Simulation summary

[PBEsol] Lu2CBr (space group P63/mmc), partner: Mg(0001): PBEsol-calculated adhesion work with the magnesium (0001) surface = 1.68 J/m^2
[r2SCAN] Mn5Ni8Cu3Ga4 (space group I4mm): net spin moment = 1.15 μ_B/atom
[r2SCAN] MnFe6PtN2 (space group I4/mmm): net spin moment = 2.05 μ_B/atom
[PBE+U] manganosite (manganese monoxide): net spin moment = 0.00 μ_B/atom
[r2SCAN] NdMnSi (space group P4/nmm): V/N = 21.0 Å3/atom
[r2SCAN linear response, mean field] iron trifluoride (space group R32), transition: Néel: mean-field Néel temperature T_N from linear-response theory = 629 K
[r2SCAN] SrMn2As2 (space group P-3m1): net spin moment = 0.00 μ_B/atom
[r2SCAN] Ruddlesden-Popper Ba2ZrO4 (space group I4/mmm): epitaxial strain on Ge(001) (best simple symmetry-preserving lattice match) = 4.4 %